Simulation summary

Q: What does r2SCAN on r2SCAN+rVV10 geometries give for the adsorbed product of the step O-H* + O-BCl2* → (O)2BCl* + HCl (earlier: BCl3 binds at O-H and loses Cl as HCl) on hydroxylated α-Al2O3(0001) surface with 15.3 bridging OH groups per nm² (at a coverage of 0.73/nm²) (remark: the product may have lower forms)?
A: The change in the vacuum energy level from the adsorbate-free to the adsorbate-covered surface is 0.71 eV.

Task: estimate the r2SCAN on r2SCAN+rVV10 geometries result for reacted In(NMe2)3 (turned into C6H20InN3 (with H2 from the slab, on O)) on α-cristobalite SiO2(101) with 4.9 single silanols per nm² (coverage 0.61 per nm²) (remark: other products may be lower).
Answer: change in the vacuum energy level from the adsorbate-free to the adsorbate-covered surface -1.56 eV